{"formula": "Ti3AlC(001)/m-HfO2(001)/Ti3AlC(001) stack", "case": "Al atom (bonded to 11 Ti at 2.81 to 2.97 Å; 3.1 Å from the defect's centre; 4.1 Å into the electrode from the electrode's other outer plane) at a Ti vacancy (4.1 Å into the electrode from the electrode's outer plane) in a stack", "xc": "PBEsol ΔSCF on r2SCAN geometries", "remark": "atoms' shifts narrowly missed their lab check; one small model of the interface; the stack's own moments are left out", "Al 2p BE (vs. EF, calibrated to one measured line) [eV]": 72.23}
{"formula": "amorphous Al2O3 between W(110) electrodes with 6.2 more O per nm²", "case": "Al atom (bonded to 4 O at 1.75 to 1.91 Å and 1 F at 1.81 Å; bonded to the added F; 3.0 Å into the amorphous Al2O3 from the electrode's outer plane) at F on O's site (1.8 Å into the amorphous Al2O3 from the electrode's outer plane) in a stack", "xc": "LAK ΔSCF on r2SCAN geometries", "remark": "atoms' shifts narrowly missed their lab check; one small model of the interface; the stack has a lower, rebuilt form; includes a wider rearrangement of the stack; atoms move off their sites; the oxide's binding energies are probably too high", "Al 2p BE (vs. EF, calibrated to one measured line) [eV]": 75.08}
{"formula": "TiN(001)/a-Ta2O5/TiN(001) (+5.2 O/nm²)", "case": "added Al atom (bonded to 1 O at 1.79 Å and 4 N at 2.09 to 2.15 Å; 0.3 Å outside the electrode's outer plane) at Al on Ti's site (0.3 Å outside the electrode's outer plane) in a stack", "xc": "r2SCAN ΔSCF", "remark": "atoms' shifts narrowly missed their lab check; one small model of the interface; the oxide's binding energies are probably too high", "Al 2p BE (vs. EF, calibrated to one measured line) [eV]": 74.47}
{"formula": "amorphous Al2O3 layer contacted on both sides by Mo(110)", "case": "Al atom (bonded to 2 O at 1.88 Å and 4 Mo at 2.66 to 3.09 Å; 2.2 Å into the amorphous Al2O3 from the electrode's outer plane) in a stack", "xc": "PBEsol ΔSCF on r2SCAN geometries", "remark": "atoms' shifts narrowly missed their lab check; one small model of the interface; the stack has a lower, rebuilt form; the oxide's binding energies are probably too high", "Al 2p BE (vs. EF, calibrated to one measured line) [eV]": 73.93}